HSE06 (partly with r2SCAN force constants) + T-matrix and Boltzmann transport predicts that a Cr atom occupying a Mg lattice site (Cr_Mg) in rocksalt MgO (1 × 10^20 defects per cm^3, each with charge +1 and 3 unpaired electrons, no phonon scattering by free carriers) (remark: the same calculation in r2SCAN missed its lab check on dopants that give free carriers; leaves out scattering by the defect's spin or reorientation) has a mean phonon-defect scattering rate from the mass change alone (2 THz) of 0.14 ns⁻¹, a mean phonon-defect scattering rate from the mass change alone (3 THz) of 0.90 ns⁻¹, a mean phonon-defect scattering rate from the mass change alone (4 THz) of 4.4 ns⁻¹, a mean phonon-defect scattering rate from the mass change alone (6 THz) of 89 ns⁻¹, a mean phonon-defect scattering rate from the mass change alone (8 THz) of 44 ns⁻¹ and a mean phonon-defect scattering rate from the mass change alone (12 THz) of 16 ns⁻¹.

ωB97M-V/SMD//B3LYP-D4 predicts that the third transition state for cleavage of the Ge–Si bond in the SiGe cluster model GeH(SiH3)F-SiH3 by OH⁻ in aqueous solution (3 further explicit waters, etchant at 1 mol/L, associative path; at this point: H transfer) has an intrinsic atomic orbital charge on the central Ge of 1.05 e and an intrinsic atomic orbital charge on the leaving Si of -0.07 e.

r2SCAN with HSE06 band edges gives F in an interstitial position (F_i) in tungsten oxide (WO3) (space group P21/c) (remark: a lower state may be missing; the guest may have taken a host atom's site; a charge may not be stable; the host's gap is unsure; the carriers probably lie mostly on the host's atoms) a transition level above valence band (+3/+2) of 1.54 eV and a transition level below conduction band (+3/+2) of 1.56 eV.

transition-state theory on RPBE//r2SCAN+rVV10 predicts that the ligand transfer F* + HCl → Cl* + HF, which hands Cl to a top Zn atom (originally bonded to 4 F and 1 O) on fluorinated wurtzite ZnO(10-10), with 11.9 F per nm² (1.34 nm² cell) (remark: r2SCAN+rVV10 missed its lab check on barriers; the surface is metastable, as it has a lower form) has a log10 of the rate of crossing the barrier in s⁻¹ (from the gas at 1 Torr, per free site, 150 °C) of -2.7, a log10 of the rate of crossing the barrier in s⁻¹ (from the gas at 1 Torr, per free site, 250 °C) of -1.7 and a log10 of the rate of crossing the barrier in s⁻¹ (from the gas at 1 Torr, per free site, 350 °C) of -1.1.

HSE06 predicts that Fe in an interstitial position paired with a substitutional Zn atom (Fe_i–Zn_Si) in diamond cubic Si (space group Fd-3m) (total magnetic moment 4 μB for q = 0 and 3 μB for q = -1) (remark: the carrier changes its orbital on the way; such barriers missed their lab check, and real ones can be far lower) has a Marcus capture barrier (electron capture at charge 0) of 0.22 eV and a Marcus capture barrier (hole capture at charge -1) of 1.35 eV.

LAK ΔSCF on r2SCAN geometries predicts that a Ga atom (with a share of the trapped electrons; neighbours O at 1.86, 1.87 and 1.87 Å; nearest metal Ga at 2.58 Å; 1.6 Å from the defect) at an O vacancy (charge 0; the missing O was bonded to 2 Ga and 1 Zn; nearest metals Ga at 1.5 Å, Ga at 1.6 Å, Zn at 2.1 Å, Zn at 3.4 Å and Ga at 3.5 Å) in amorphous 1:2:1 indium-gallium-zinc oxide (remark: not checked against measurements; a learned potential made the glass) has a core-level Ga 2p binding-energy shift (relative to its element's mean in the defect-free film) of -0.44 eV.

harmonic transition-state theory on optB88-vdW//rev-vdW-DF2 predicts that the elementary step AlH2Cl* + * → AlHCl* + H* on Al3Ti(110) with Al termination (remark: the same calculation in rev-vdW-DF2 missed its lab check on barriers) has a log10 of the forward rate constant in s⁻¹ (200 °C) of 9.4, a log10 of the forward rate constant in s⁻¹ (300 °C) of 10.1, a log10 of the forward rate constant in s⁻¹ (400 °C) of 10.7, a log10 of the backward rate constant in s⁻¹ (300 °C, per site at unit coverages) of 10.5 and a log10 of the reaction probability per collision from the gas (300 °C) of 0.0.

r²SCAN gives baddeleyite-type (P21/c) HfO2 with Sc substituting 6.25% of the cations, dopant-compensating vacancies on 1.56% of the O sites and additional uncompensated vacancies on 3.12% of the O sites (σ = 0, single SQS configuration, Hf30Sc2O61) (remark: not checked against measurements) a shortest edge of the pseudocubic cell of 5.114 Å, a middle edge of the pseudocubic cell of 5.172 Å and a longest edge of the pseudocubic cell of 5.277 Å.

transition-state theory on rev-vdW-DF2//r2SCAN+rVV10 predicts that the reaction [C11H19O2]* + HfCp(NMe2)3 → NMe2* + [C11H19O2]Hf(C5H5)(NMe2)2* (HfCp(NMe2)3 = (cyclopentadienyl)tris(dimethylamido)hafnium) at a full inhibitor layer of 2,2,6,6-tetramethyl-3,5-heptanedione (enol) (bound by Hthd + OH* → C11H19O2* + H2O; 1.4 per nm²), less one molecule per cell, on amorphous SiO2 with 4.1 OH/nm² (1.45 nm² slab cell, gas phase at 10 Pa) (remark: not checked against measurements; an unconfirmed saddle; one patch of a glass that a learned potential made; other bonds change too; the slab has a lower form; with estimated vibrations) has a log10 of the net rate per site in s⁻¹, ignoring competing reactions (150 °C) of -31.9, a log10 of the net rate per site in s⁻¹, ignoring competing reactions (250 °C) of -26.8 and a log10 of the net rate per site in s⁻¹, ignoring competing reactions (350 °C) of -23.3.

ωB97M-V//ωB97X-D3(BJ) gives the gas-phase dissociation AlH(NMe2)⁺ → AlH⁺ + NMe2 (remark: not checked against measurements) a dissociation energy at 0 K of 3.98 eV.

PBEsol ΔSCF on r2SCAN+rVV10 geometries gives a Mo atom (in ClMoO2; bonded to 2 O and Cl, and to 2 Pt of the surface) of the adsorbed product of the step MoO2Cl2 → MoO2Cl* + Cl* on pristine platinum (111) substrate (coverage = 0.94/nm2) (remark: its lab check passed, but had no case like this; the program warned about the relaxation's electronic state; its calibration, in a metal, may not carry over; the product may have lower forms; less sure for a transition metal in a compound) a core-level Mo 3d5/2 binding energy (from the Fermi level, calibrated to one measured line) of 229.63 eV.

r2SCAN+rVV10 gives polar orthorhombic (Pca21) Hf0.5Zr0.5O2 with Ge on 6.25% of the cation sites ((001) film at 0% biaxial strain, one quasi-random Hf15Zr15Ge2O64 cell, uniform polarization reversal with the polar and spacer layers swapping roles) a volume per cation site (at the transition state) of 33.45 Å³ and a calculated band gap (at the transition state) of 4.7 eV.